r²SCAN+rVV10 gives Ag2Br8PbPu [P-1] an effective mass of holes in the [1−1−1] direction of 1.0 mₑ, an effective hole mass 2° away from the [1−11] direction of 2.2 mₑ and an effective hole mass 13° away from the [110] direction of 24 mₑ.

r²SCAN+U gives CrNa3O6Yb2 [C2/m] a m_h* along a of 6.1 mₑ and a b-axis hole effective mass of 6.2 mₑ.

DFT (r2SCAN) gives CuZnGe2O6 [C2/c] a b-axis hole effective mass of 3.0 mₑ and a m_h* along a of 6.0 mₑ.

r²SCAN+rVV10 gives C14H20BN [P2_1/m] a b-axis hole effective mass of 0.87 mₑ and a hole band mass in a direction inclined at 21° to [100] of 22 mₑ.

r²SCAN+rVV10 predicts that RbAgRuBr6 [C2] has a m_h* along a of 1.7 mₑ and a c-axis hole mass m_h,c of 40 mₑ.

r²SCAN+rVV10 gives S6Sr2Tl2U [C2/m] a hole band mass in a direction inclined at 3° to [001] of 0.72 mₑ, a b-axis hole effective mass of 1.5 mₑ and a m_h* (3° from a*) of 3.2 mₑ.

r²SCAN+rVV10 predicts that AgIn4AlTe8 [P-42m] has a hole effective mass in the ab plane of 0.69 mₑ and a c-axis hole mass m_h,c of 6.8 mₑ.

DFT (r2SCAN) predicts that Ca2MgS3 [Immm] has a b-axis hole effective mass of 0.65 mₑ, a c-axis hole mass m_h,c of 1.1 mₑ and a m_h* along a of 1.2 mₑ.

r²SCAN+rVV10 gives beta-Br4Ge a m_h* (7° from a*) of 4.0 mₑ, a b-axis hole effective mass of 6.4 mₑ and a hole band mass in a direction inclined at 7° to [001] of 8.1 mₑ.

r²SCAN+U gives FeLi5O8Si2 [C2] an effective hole mass 19° away from the [10−1] direction of 4.8 mₑ and a b-axis hole effective mass of 5.6 mₑ.

DFT (r2SCAN) gives Al2SSi [I-42d] a hole effective mass in the ab plane of 0.73 mₑ and a c-axis hole mass m_h,c of 0.66 mₑ.

r²SCAN+U predicts that Cu2Mn3O24P6Ti [P1] has an effective hole mass 19° away from the [111] direction of 3.4 mₑ, an effective hole mass 23° away from the [10−1] direction of 25 mₑ and an effective hole mass along a direction 14 degrees from the crystallographic b axis of 28 mₑ.

r²SCAN+rVV10 gives AlInNa2Te4 [I-4] a hole effective mass in the ab plane of 0.99 mₑ and a c-axis hole mass m_h,c of 0.41 mₑ.

DFT (r2SCAN) predicts that olivine-type Ca2S4Si has a b-axis hole effective mass of 1.0 mₑ, a c-axis hole mass m_h,c of 1.4 mₑ and a m_h* along a of 24 mₑ.

r²SCAN+rVV10 gives C11H11ClNO5Re [Pc] a hole band mass in a direction inclined at 7° to [100] of 28 mₑ.

DFT (r2SCAN) predicts that AgBaC2O6 [C2/c] has a hole effective mass perpendicular to the bc plane of 1.7 mₑ, a b-axis hole effective mass of 16 mₑ and a c-axis hole mass m_h,c of 18 mₑ.

r²SCAN+rVV10 gives As5Ba8Br [I-4] a hole effective mass in the ab plane of 1.4 mₑ and a c-axis hole mass m_h,c of 0.71 mₑ.

r²SCAN+U gives In3MnO6 [R-3] a hole effective mass in the ab plane of 4.8 mₑ and a c-axis hole mass m_h,c of 12 mₑ.

r²SCAN+rVV10 gives ICl [P21/c] a hole mass 18° off the ab-plane normal of 1.8 mₑ, a b-axis hole effective mass of 4.4 mₑ and a hole band mass in a direction inclined at 18° to [100] of 5.9 mₑ.

DFT (r2SCAN) gives Nb2O11Te3 [P2_12_12] a c-axis hole mass m_h,c of 0.68 mₑ and a m_h* along a of 8.9 mₑ.

DFT (r2SCAN) gives KMgO4P [P2_1/c] a b-axis hole effective mass of 32 mₑ.

DFT (r2SCAN) predicts that Cu4Gd4K2S9 [C2/m] has a b-axis hole effective mass of 0.80 mₑ, a hole band mass in a direction inclined at 2° to [100] of 1.4 mₑ and a hole mass 2° off the ab-plane normal of 4.7 mₑ.

DFT (r2SCAN) predicts that Na2HoTmS4 [P2/m] has a m_h* along a of 0.69 mₑ, a b-axis hole effective mass of 0.70 mₑ and a hole effective mass m_h* normal to the (001) plane of 3.5 mₑ.

DFT (r2SCAN) gives B12H12KNa [P1] a hole band mass in a direction inclined at 19° to [100] of 6.0 mₑ, an effective hole mass 17° away from the [1−10] direction of 14 mₑ and a hole mass 12° off the ab-plane normal of 28 mₑ.